DFT results

| Compound | System | Method | Remark | Result |
|---|---|---|---|---|
| near-interfacial interstitial C in a stack of nitrided SiO2 on the polar faces of 4H-SiC | 1.8 Å into the amorphous SiO2 from interface 1, the Si face, (0001), of 4H-SiC against nitrided SiO2, bonded to 1 C + 1 H at charge +2, bonded to 1 C + 2 Si at charge -2 | DFT-HSE06 | one site in one model; the defect moves or rebonds away from this site; this method missed its lab check | effective correlation energy U_eff at charge state 0 2.73 eV |
| Ga vacancy near the interface of coherently strained In0.5Ga0.5As on InP(001) | 5.2 Å deep in In0.5Ga0.5As, measured from interface 1, 4-fold coordinated by As | TASK | one site in one model; the defect moves or rebonds away from this site; not converged with the cell's size; the same calculation in HSE06 missed its lab check | effective correlation energy U_eff at charge state +2 -0.57 eV; effective correlation energy U_eff at charge state +1 1.46 eV |